compound & symmetry & case & functional & gap between the layers (at 0% shear strain) [Å] \\
\hline
carbon & P6$_3$/mmc & graphite-type structure, (10$\bar{1}$0)[$\bar{1}$2$\bar{1}$0] shear, all other stress components relaxed & r2SCAN+rVV10 & 3.333 \\